First-principles data

| crystal | symmetry | theory | remark | result |
|---|---|---|---|---|
| Na₂AgSb | No. 63 | r2SCAN+rVV10 | - | vertical energy gap from the conduction band edge to the next band up 0.06 eV; minimum splitting between the top two valence bands near the VBM 0.22 eV; smallest principal effective mass of holes 0.39 mₑ; hole effective mass in the heaviest direction 1.33 mₑ; energy separation between the VBM and the opposite-spin valence band edge 0.00 eV; energy separation to the next band at the valence band maximum 0.61 eV |
| InGaAsP | R3m | r2SCAN+rVV10 | - | vertical energy gap from the conduction band edge to the next band up 1.27 eV; minimum splitting between the top two valence bands near the VBM 0.00 eV; smallest principal effective mass of holes 0.26 mₑ; hole effective mass in the heaviest direction 1.28 mₑ; energy separation between the VBM and the opposite-spin valence band edge 0.00 eV; energy separation to the next band at the valence band maximum 0.00 eV |
| lithium hexafluorotantalate | No. 148 | r2SCAN+rVV10 | - | vertical energy gap from the conduction band edge to the next band up 0.07 eV; minimum splitting between the top two valence bands near the VBM 0.00 eV; smallest principal effective mass of holes 12.41 mₑ; hole effective mass in the heaviest direction 16.18 mₑ; energy separation between the VBM and the opposite-spin valence band edge 0.00 eV; energy separation to the next band at the valence band maximum 0.05 eV |
| ordered Mg₀.₅Zn₀.₅O | No. 156 | a calculation of effective masses (r2SCAN on HSE06's structure, without spin-orbit coupling) | or more | vertical energy gap from the conduction band edge to the next band up 5.00 eV; minimum CB to CB+1 separation ΔE_min around the CBM 5.00 eV |
| cubic perovskite lead titanate | - | DFT-r2SCAN | - | vertical energy gap from the conduction band edge to the next band up 0.00 eV; minimum splitting between the top two valence bands near the VBM 1.01 eV; smallest principal effective mass of holes 0.49 mₑ; hole effective mass in the heaviest direction 0.49 mₑ; energy separation between the VBM and the opposite-spin valence band edge 0.00 eV; energy separation to the next band at the valence band maximum 1.10 eV |
| ordered Mg₀.₂₅Cd₀.₂₅Zn₀.₅S | No. 121 | r2SCAN+rVV10 | - | vertical energy gap from the conduction band edge to the next band up 1.22 eV; minimum splitting between the top two valence bands near the VBM 0.00 eV; smallest principal effective mass of holes 0.96 mₑ; hole effective mass in the heaviest direction 1.03 mₑ; energy separation between the VBM and the opposite-spin valence band edge 0.00 eV; energy separation to the next band at the valence band maximum 0.00 eV |
| SrHf(BO₃)₂ | No. 148 | r2SCAN+rVV10 | - | vertical energy gap from the conduction band edge to the next band up 0.60 eV; minimum splitting between the top two valence bands near the VBM 0.29 eV; smallest principal effective mass of holes 1.72 mₑ; hole effective mass in the heaviest direction 3.93 mₑ; energy separation between the VBM and the opposite-spin valence band edge 0.00 eV; energy separation to the next band at the valence band maximum 0.52 eV |
| diaspore (aluminum oxyhydroxide) | No. 62 | r2SCAN+rVV10 | - | vertical energy gap from the conduction band edge to the next band up 2.53 eV; minimum splitting between the top two valence bands near the VBM 0.11 eV; smallest principal effective mass of holes 1.87 mₑ; hole effective mass in the heaviest direction 5.41 mₑ; energy separation between the VBM and the opposite-spin valence band edge 0.00 eV; energy separation to the next band at the valence band maximum 0.25 eV |